GdLuCu2O2Te2 (space group P4mm) by r2SCAN meta-GGA -> theoretical energy band gap 1.55 eV